We ran r²SCAN+rVV10 on tetrakis(dimethylamido)hafnium adsorbed on a full inhibitor layer of aniline (bound by aniline → C6H6N* + H*; 3.6 per nm²) on clean CoSi₂(111) terminated by a Si-Co-Si trilayer (1.10 nm² periodic slab model) and found that its nearest-neighbour distance from the molecule's Hf to inhibitor C is 3.80 Å, its Δz of the precursor's Hf from the undisturbed layer's top heavy atom, positive above it is 2.6 Å and its net Bader charge on the adsorbed molecule is 0.01 e.